First-principles data

According to HSE06 on r2SCAN+rVV10 geometries, vacancy-compensated La-doped Hf0.5Zr0.5O2 (monoclinic, P21/c) with 6.25% La on cation sites and 1.56% vacancies on O sites (clamped to the polar phase's (001) plane at +2% biaxial strain, in its own lowest orientation, one quasi-random Hf15Zr15La2O63 cell) (remark: not checked against measurements) has a highest occupied energy level vs. that of the ferroelectric Pca2_1 film, aligned on the anions of 0.07 eV and a CBM relative to the polar Pca21 film's CBM, anion-aligned of 0.13 eV.